NbW2MoSe8 in Pmm2 was studied in MS2 (remark: doubtful: it includes the strain energy of another functional's geometry), where its formation enthalpy equals -0.67 eV atom⁻¹.
Hf3NbN4 in Cmmm was studied in DFT-PBEsol (remark: doubtful), where its formation enthalpy equals -1.71 eV atom⁻¹.
Within DFT (r2SCAN), Mo3TaS8 in P-6m2, #187 (remark: doubtful: it includes the strain energy of another functional's geometry) is found to have a formation enthalpy of -1.01 eV atom⁻¹.
Within LAK, HfVO4 in I-4m2, #119 (remark: doubtful: it includes the strain energy of another functional's geometry) is found to have a formation enthalpy of -3.24 eV atom⁻¹.